L12 Pt<sub>3</sub>Zn (Pm-3m, no. 221), neutral vacancy on the Zn sublattice (VZn), Zn-rich chemical potentials; DFT-r2SCAN; E<sub>f</sub> 2.12 eV
MnGa<sub>2</sub>Se<sub>4</sub> (I-4, no. 82), neutral vacancy on the Ga sublattice (VGa), Ga-rich chemical potentials; DFT-r2SCAN; E<sub>f</sub> 3.49 eV
Sc2RuHg (P4/mmm), neutral Sc vacancy, Sc-rich; DFT-r2SCAN; E<sub>f</sub> 3.14 eV
Na<sub>7</sub>Al<sub>2</sub>Sb<sub>5</sub> (P2<sub>1</sub>/m, no. 11), neutral vacancy on the Al sublattice (VAl), Al-rich chemical potentials; r2SCAN+rVV10; E<sub>f</sub> 1.83 eV
CuCd<sub>2</sub>GaTe<sub>4</sub> (I-4, no. 82), neutral vacancy on the Cd sublattice (VCd), Cd-rich chemical potentials; r2SCAN+rVV10; E<sub>f</sub> 1.71 eV
HgGa<sub>2</sub>O<sub>4</sub> (Fd-3m, no. 227), neutral vacancy on the O sublattice (VO), O-rich chemical potentials; DFT-r2SCAN; E<sub>f</sub> 2.46 eV
TmBiTe3 (P21/m), neutral Te vacancy, Te-rich; r2SCAN+D4; E<sub>f</sub> 2.21 eV
Cd2ZnSe3 (Imm2), neutral Zn vacancy, Zn-rich; r2SCAN+rVV10; E<sub>f</sub> 3.68 eV